crystal & case & method & remark & result \\
\hline
α-cristobalite SiO2(101) with 4.9 single silanols per nm² & band of the Si-O stretch of OH bonded to Si (mixed with the motion of the slab's own bonds; the higher in wavenumber of 2 such; one mode per cell) at the reacting site after the step O-SiH3* + H2O → O-SiH2(OH)* + H2 (earlier: SiH3(NiPr2) binds at O-H and loses NiPr2 as HNiPr2), 1.6 nm² cell & GGA-PBEsol & such values missed their lab check in r2SCAN+rVV10; the product may have lower forms & harm. freq. 942 cm⁻¹ \\
w-GaN:B with B at 4.17% of cation sites & (0001)-oriented film at +2% epitaxial strain, biaxial, one Ga46B2N48 special quasirandom structure, uniform switching through the hexagonal layered (h-BN-type) phase & r²SCAN+rVV10 & not checked against measurements & ferroelectric switching barrier 456.8 meV per formula unit; total energy change on polarization reversal with the dopant configuration frozen 0.0 meV per formula unit \\
an interstitial O2 molecule in amorphous InGaZnO4 of low density (5.53 g/cm³) & at a site beside a void where it rests at charge 0 as a triplet O2 molecule, with O bonded to no metal, and O bonded to Zn at 2.38 Å, Fermi level at the conduction band minimum, against O2 gas & HISS & a learned potential made the glass; not checked against measurements, and a related check on crystals missed; without dispersion; one site in one model & energy required to form the defect in charge state 0 1.02 eV; energy required to form the defect in charge state -1 0.02 eV; energy required to form the defect in charge state -2 -0.51 eV \\
wz-Ga0.75Sc0.25N with O impurities on 6.25% of anion lattice sites, compensated by vacancies on 2.08% of cation lattice sites & fully relaxed Ga35Sc12N45O3 supercell, one special quasi-random structure & GGA-PBEsol & the same calculation in r2SCAN+rVV10 missed its lab check & ε∞ perpendicular to c 5.99; high-frequency dielectric constant parallel to the c axis 6.16 \\